1L CuBiP₂Se₆ (CuInP₂S₆ prototype), homogeneous switching at fixed cell by r2SCAN (remark: not checked against measurements) -> E_b for polarization reversal 99.79 meV per 10-atom cell